{"compound": "YNiZnSi2", "space_group": "I-4m2", "system": "neutral Zn interstitial, 25-atom cell", "method": "DFT (r2SCAN)", "density of states within about 0.4 eV of the Fermi level [states/eV per atom]": 0.217}